t-Hf<sub>0.5</sub>Zr<sub>0.5</sub>O<sub>2</sub> (110) slab in vacuum (P42/nmc, 2 cation layers), indexed with a = 3.6 Å, b = 3.6 Å, c = 5.2 Å, alternating Hf/Zr planes, unpassivated, symmetry imposed
functional: HSE06 on r²SCAN+rVV10 geometries
remark: not checked against measurements; keeps its phase only while its symmetry is held
surface energy (mean of both faces): 2.92 J/m2
energy relative to the bulk monoclinic (P21/c) phase: 2518.2 meV per cation
magnitude of the difference between its faces' vacuum levels: 0.00 eV

vacuum-separated HfO<sub>2</sub> (111) slab containing 5 cation layers and constructed from the monoclinic structure (space group P21/c), 1 H<sub>2</sub>O(ads) per side per cell, cell area 49 Å²
functional: PBEsol on r²SCAN+rVV10 geometries
remark: the same calculation in r2SCAN+rVV10 missed its lab check
surface energy (mean of both faces, relative to the crystal and free H2O at 0 K): 0.83 J/m2
energy change from the bare film (per H2O taken up, negative if favorable): -1.723 eV

a free-standing (110) film of 6 cation layers cut from tetragonal (P42/nmc) ZrO2, indexed on a 3.6 × 3.6 × 5.2 Å cell, 2×1 cell, bare, held to its symmetry
functional: r²SCAN on r²SCAN+rVV10 geometries
remark: not checked against measurements; keeps its phase only while its symmetry is held
surface energy (mean of both faces): 1.77 J/m2
energy relative to the bulk monoclinic (P21/c) phase: 566.0 meV per cation
magnitude of the difference between its faces' vacuum levels: 0.00 eV